Calculated properties

Crystal  Space group  Case  experiment  Theory  Remark  Result
CdSnO3 (cadmium metastannate)  Pnma  (001) facet, 11.0 Å film  -  r2SCAN+rVV10  -  electron affinity 5.60 eV
Zn2STe  Cm  H_{i}^0 center, 36-atom cell  undoped ZnS0.5Te0.5 (alloy): band gap = 2.36 eV  HSE06  -  calculated maximum bandgap in the neighbourhood of the Fermi energy 1.499 eV; calculated ε(lowest unoccupied) − ε(highest occupied) 0.000 eV
La2Pd6B  P-3m1  B_{i}^0 center, 27-atom cell  -  r2SCAN+SOC  -  DOS within ~0.4 eV of EF 0.283 states/eV per atom
Ba2Sr2Ca3  R-3m  La_{Ca} center (next to 3 Ba, 1 Ca and 4 Sr), 1 in 12  -  OFR2  doubtful: it includes the strain energy of another functional's geometry  energy of substitution 0.49 eV
HgZn3S3Se  R3m  -  -  rev-vdW-DF2  doubtful: it includes the strain energy of another functional's geometry  ΔEf -0.67 eV per atom
Fr2AgGaF6  Fm-3m  Cd_{Ga} center, 1 in 4  -  HSE06  doubtful: it includes the strain energy of another functional's geometry  energy of substitution 4.08 eV
Pt6NbAl8  Cm  middle pair  -  HSE03  -  DOS within ~0.4 eV of EF 0.230 states/eV per atom
BaMg2As2  I4/mmm  (100) facet, 12.9 Å film  -  PBEsol  -  calculated lowest direct bandgap 0.415 eV
CGe3  Pmmn  -  -  BEEF-vdW  -  ΔEf 0.43 eV per atom
W2N  P63/mmc  neutral Xe interstitial, 24-atom cell  -  rMS-RPBEl  -  DOS within ~0.4 eV of EF 0.388 states/eV per atom
HfAgZn  P-62m  (10-10) facet, 20.1 Å film  -  HSE06  doubtful: it includes the strain energy of another functional's geometry  E_surf 1.62 J/m^2
FeTi2O5  Cmcm  (001) surface, 15.0 Å film  -  r2SCAN  -  largest local spin magnetic moment μ_spin 3.557 μB
Hf2AlB6  P6/mmm  -  -  mBEEF  -  DOS within ~0.2 eV of EF 0.142 states/eV per atom
PtNiZn3  C2/c  (110) facet, 8.2 Å film  -  WC  -  DOS within ~0.2 eV of EF 0.371 states/eV per atom
MgZnGa2Al2O8  Imm2  V_{O}^0 center (next to 2 Al, 1 Ga and 1 Mg), 28-atom cell  -  HSE06  -  calculated maximum bandgap in the neighbourhood of the Fermi energy 3.533 eV; calculated ε(lowest unoccupied) − ε(highest occupied) 3.533 eV
Mn2SnF6  P-31m  (11-20) facet, 8.3 Å film  -  HSE06  -  net spin moment 1.11 μB per atom